Simulation summary

We ran r²SCAN on a Ga atom (bonded to 4 O; 2.81 Å from the defect) at an O vacancy holding one H (charge -1; as H on metal; the missing O was bonded to 2 In, 1 Ga and 1 Zn; nearest metals In at 1.6 Å, In at 2.0 Å, Zn at 2.2 Å, Ga at 3.3 Å and Ga at 3.4 Å) in amorphous-phase InGaZnO4 (remark: such values missed their lab check; a learned potential made the glass; metals trap two of the electrons, and in HSE06 such forms are almost never as stable as charge +1) and found that its NQCC C_Q for Ga-71 is 24.5 MHz and its EFG asymmetry parameter η is 0.57.